Computed values

## gaseous MoCl5(OSiMe3), name: pentachloro(trimethylsiloxo)molybdenum
binary-encounter-Bethe (BEB) theory on Hartree-Fock orbitals with an ωB97M-V threshold results
remark: not checked against measurements
total electron impact ionisation cross-section at 100 eV: 30.7 Å²
total electron impact ionisation cross-section at 200 eV: 24.2 Å²
total electron impact ionisation cross-section at 500 eV: 14.1 Å²
total electron impact ionisation cross-section at 1000 eV: 8.52 Å²

## gaseous InF2(NH2), name: amidodifluoroindium
binary-encounter-Bethe (BEB) theory on G0W0 levels//ωB97X-D3(BJ) results
remark: not checked against measurements
total electron impact ionisation cross-section at 100 eV: 9.05 Å²
total electron impact ionisation cross-section at 200 eV: 8.08 Å²
total electron impact ionisation cross-section at 500 eV: 5.27 Å²
total electron impact ionisation cross-section at 1000 eV: 3.35 Å²